Si–N bond cleavage by aqueous H$_2$F$_3$⁻ in the silicon nitride cluster model Si(NHSiH$_3$)$_2$(OH)-NHSiH$_3$, 3 added explicit waters, c(etchant) = 1 mol/L, along the associative path
functional: PBE0-D3(BJ)/SMD//B3LYP-D4
remark: this method missed its lab check; the change with temperature is unreliable; ωB97M-V's Si-N barriers are far below those from measured etch rates
log10 of the Eyring rate per bond in s⁻¹ (80 °C, 1 mol/L of etchant): 3.8